| formula | symmetry | system | method | remark | average DOS within approximately ±0.2 eV of the Fermi level [states/eV per atom] | spin polarisation near the Fermi level [%] | largest atomic spin magnetic moment [Bohr magnetons] |
|---|---|---|---|---|---|---|---|
| Ni3Ru5 (11-20) surface | #156 | film thickness 5.3 Å | r²SCAN | doubtful | 1.155 | -23.42 | 1.364 |